We ran LAK on r²SCAN geometries on an O atom (neighbours Zn at 1.91 Å (which has 4 O), Ga at 1.92 Å (5 O), Zn at 2.00 Å (4 O), Ga at 2.09 Å (4 O); 2.44 Å from the defect) at interstitial H (charge -1; as H on metal; nearest metals Ga at 1.6 Å, Zn at 2.0 Å, Ga at 2.6 Å, Zn at 3.1 Å and In at 3.2 Å) in a-InGaZnO4 at a low density of 5.53 g/cm³ (remark: such values missed their lab check; a learned potential made the glass; usually not the lowest form at this charge) and found that its ¹⁷O quadrupolar coupling constant C_Q is 2.45 MHz and its asymmetry parameter of the nuclear quadrupole interaction is 0.19.